low-density amorphous InGaZnO<sub>4</sub> (4.75 g/cm³), Ga atom (bonded to 4 O; 3.29 Å from the defect) at interstitial H (charge -1; as H on metal; nearest metals Ga at 1.6 Å, Zn at 2.4 Å, Ga at 3.3 Å, Zn at 3.4 Å and Zn at 3.5 Å) | HSE06 on r²SCAN geometries (remark: such values missed their lab check; a learned potential made the glass; usually not the lowest form at this charge) | ⁷¹Ga quadrupolar coupling constant C_Q: -19.0 MHz
a-In–Ga–Zn–O with cation ratio In:Ga:Zn = 2:1:1, Ga atom (bonded to 4 O at 1.82 to 1.85 Å), defect-free quenched configuration #4 | r²SCAN with semicore states (remark: such values missed their lab check; a learned potential made the glass) | ⁷¹Ga quadrupolar coupling constant C_Q: -8.3 MHz
a-In–Ga–Zn–O with cation ratio In:Ga:Zn = 3:2:1, Ga atom (bonded to 4 O; 3.41 Å from the defect) at an O vacancy (charge 0; the missing O was bonded to 2 In and 1 Ga; nearest metals In at 1.8 Å, In at 2.3 Å, Ga at 2.6 Å, Ga at 3.0 Å and Ga at 3.3 Å) | r²SCAN (remark: such values missed their lab check; a learned potential made the glass; it may ionize in a larger cell; the sign means little, as η is near 1) | ⁷¹Ga quadrupolar coupling constant C_Q: -9.1 MHz | quadrupolar asymmetry parameter η<sub>Q</sub>: 0.93
gallium zinc oxide (amorphous, 2 Ga per 1 Zn), Ga atom (with a share of the trapped electrons; neighbours O at 1.94, 1.97, 1.97 and 2.09 Å; nearest metal Ga at 2.41 Å; 2.52 Å from the defect) at interstitial H (charge -1; as a hydroxyl; nearest metals Ga at 2.5 Å, Ga at 2.5 Å, Zn at 2.9 Å, Ga at 3.0 Å and Ga at 3.2 Å) | LAK on r²SCAN geometries (remark: such values missed their lab check; a learned potential made the glass; metals trap two of the electrons, and in HSE06 such forms are almost never as stable as charge +1; includes a lasting rearrangement of the glass; the sign means little, as η is near 1) | ⁷¹Ga quadrupolar coupling constant C_Q: -29.6 MHz | quadrupolar asymmetry parameter η<sub>Q</sub>: 0.99
a-In–Ga–Zn–O with cation ratio In:Ga:Zn = 1:1:2, Ga atom (bonded to 4 O at 1.82 to 1.91 Å), defect-free quenched configuration #2 | r²SCAN with semicore states (remark: such values missed their lab check; a learned potential made the glass; the sign means little, as η is near 1) | ⁷¹Ga quadrupolar coupling constant C_Q: -14.5 MHz
amorphous In-Ga-Zn oxide (In:Ga:Zn = 3:1:2), Ga atom (with a share of the trapped electrons; neighbours O at 1.86, 1.87 and 1.90 Å; nearest metal In at 2.57 Å; 1.85 Å from the defect) at an O vacancy holding one H (charge -1; as H on metal; the missing O was bonded to 2 In, 1 Ga and 1 Zn; nearest metals Ga at 1.9 Å, Zn at 1.9 Å, In at 2.1 Å, In at 2.3 Å and In at 3.7 Å) | r²SCAN (remark: such values missed their lab check; a learned potential made the glass; metals trap two of the electrons, and in HSE06 such forms are almost never as stable as charge +1) | ⁷¹Ga quadrupolar coupling constant C_Q: -12.9 MHz | quadrupolar asymmetry parameter η<sub>Q</sub>: 0.78
a-In–Ga–Zn–O with cation ratio In:Ga:Zn = 1:2:1, Ga atom (bonded to 4 O; 3.94 Å from the defect) at interstitial H (charge -1; as H on metal; nearest metals Zn at 1.7 Å, In at 2.0 Å, In at 2.6 Å, Zn at 3.0 Å and Ga at 3.1 Å) | HSE06 on r²SCAN geometries (remark: such values missed their lab check; a learned potential made the glass; usually not the lowest form at this charge) | ⁷¹Ga quadrupolar coupling constant C_Q: -11.9 MHz
a-In–Ga–Zn–O with cation ratio In:Ga:Zn = 1:3:2, Ga atom (bonded to 5 O; 3.72 Å from the defect) at interstitial H (charge -1; as a hydroxyl; nearest metals Ga at 2.4 Å, Zn at 2.5 Å, In at 3.1 Å, Ga at 3.4 Å and Zn at 3.7 Å) | HSE06 on r²SCAN geometries (remark: such values missed their lab check; a learned potential made the glass; it may ionize in a larger cell; metals trap two of the electrons, and in HSE06 such forms are almost never as stable as charge +1) | ⁷¹Ga quadrupolar coupling constant C_Q: -20.0 MHz
a-Ga<sub>2</sub>O<sub>3</sub>, Ga atom (bonded to 5 O; 2.84 Å from the defect) at interstitial H (charge -1; as H on metal; nearest metals Ga at 1.6 Å, Ga at 2.0 Å, Ga at 2.7 Å, Ga at 2.8 Å and Ga at 3.2 Å) | r²SCAN (remark: such values missed their lab check; a learned potential made the glass; usually not the lowest form at this charge) | ⁷¹Ga quadrupolar coupling constant C_Q: 17.2 MHz | quadrupolar asymmetry parameter η<sub>Q</sub>: 0.44
indium gallium oxide (amorphous, 3 In per 1 Ga), Ga atom (bonded to 4 O at 1.82 to 1.92 Å), defect-free quenched configuration #1 | r²SCAN with semicore states (remark: such values missed their lab check; a learned potential made the glass) | ⁷¹Ga quadrupolar coupling constant C_Q: 19.0 MHz
gallium zinc oxide (amorphous, 5 Ga per 1 Zn), Ga atom (bonded to 4 O at 1.79 to 1.89 Å) (the higher in coupling of 2 such), defect-free quenched configuration #2 | LAK on r²SCAN geometries (remark: such values missed their lab check; a learned potential made the glass) | ⁷¹Ga quadrupolar coupling constant C_Q: 19.5 MHz
gallium zinc oxide (amorphous, 1 Ga per 1 Zn), Ga atom (bonded to 4 O at 1.86 to 1.87 Å), defect-free quenched configuration #2 | HSE06 on r²SCAN geometries (remark: such values missed their lab check; a learned potential made the glass) | ⁷¹Ga quadrupolar coupling constant C_Q: -8.3 MHz
indium gallium oxide (amorphous, 1 In per 1 Ga), Ga atom (bonded to 4 O at 1.82 to 1.88 Å) (the higher in coupling of 2 such), defect-free quenched configuration #3 | r²SCAN with semicore states (remark: such values missed their lab check; a learned potential made the glass) | ⁷¹Ga quadrupolar coupling constant C_Q: 7.9 MHz
indium gallium oxide (amorphous, 2 In per 1 Ga), Ga atom (bonded to 5 O; to 4 O without the defect; 2.37 Å from the defect) at interstitial H (charge +1; as a hydroxyl; nearest metals Ga at 2.4 Å, In at 2.4 Å, Ga at 2.6 Å, Ga at 2.6 Å and In at 2.8 Å) | HSE06 on r²SCAN geometries (remark: such values missed their lab check; a learned potential made the glass; includes a lasting rearrangement of the glass) | ⁷¹Ga quadrupolar coupling constant C_Q: -28.2 MHz
amorphous In-Ga-Zn oxide (In:Ga:Zn = 2:2:1), Ga atom (bonded to 4 O; 3.69 Å from the defect) at interstitial H (charge -1; as H on metal; nearest metals Zn at 1.8 Å, In at 1.8 Å, Ga at 2.5 Å, Ga at 3.1 Å and In at 3.2 Å) | LAK on r²SCAN geometries (remark: such values missed their lab check; a learned potential made the glass; usually not the lowest form at this charge) | ⁷¹Ga quadrupolar coupling constant C_Q: -7.5 MHz
a-In–Ga–Zn–O with cation ratio In:Ga:Zn = 1:4:1, Ga atom (bonded to 4 O; 3.37 Å from the defect) at interstitial H (charge +1; as a hydroxyl; nearest metals Ga at 2.5 Å, In at 2.7 Å, Ga at 2.8 Å, In at 3.1 Å and Ga at 3.2 Å) | r²SCAN (remark: such values missed their lab check; a learned potential made the glass) | ⁷¹Ga quadrupolar coupling constant C_Q: 11.8 MHz | quadrupolar asymmetry parameter η<sub>Q</sub>: 0.88
amorphous In-Ga-Zn oxide (In:Ga:Zn = 1:1:4), Ga atom (bonded to 4 O; 3.47 Å from the defect) at an O vacancy (charge 0; the missing O was bonded to 2 Ga and 1 Zn; nearest metals Ga at 1.4 Å, Ga at 1.6 Å, Zn at 1.7 Å, Ga at 3.1 Å and Ga at 3.5 Å) | LAK on r²SCAN geometries (remark: such values missed their lab check; a learned potential made the glass) | ⁷¹Ga quadrupolar coupling constant C_Q: 32.9 MHz
a-In–Ga–Zn–O with cation ratio In:Ga:Zn = 5:1:6, Ga atom (bonded to 4 O; 3.63 Å from the defect) at interstitial H (charge -1; as H on metal; nearest metals Zn at 1.6 Å, Zn at 1.7 Å, In at 2.7 Å, In at 3.4 Å and Ga at 3.6 Å) | HSE06 on r²SCAN geometries (remark: such values missed their lab check; a learned potential made the glass; usually not the lowest form at this charge; includes a lasting rearrangement of the glass; the sign means little, as η is near 1) | ⁷¹Ga quadrupolar coupling constant C_Q: -17.9 MHz